First-principles data

Si (space group Fd-3m), cleavage through a sheet of Ti on Si sites in the (111) plane, 1.95 Ti per nm² or 1 per 4 primitive cells of the plane, neutral cell, cut between atomic planes 2.36 Å apart by r2SCAN+rVV10 on r2SCAN geometries (remark: not checked against measurements; may depend on the slab's thickness; less certain, as the guest may lift the face's reconstruction) → change in the relaxed work of separation per Ti atom (its segregation energy from the crystal to the new surface, negative if it embrittles) -1.78 eV, relative change in the relaxed work of separation (from the pure crystal's) -16.8 %, relaxed work of separation (both faces together) 2.74 J/m²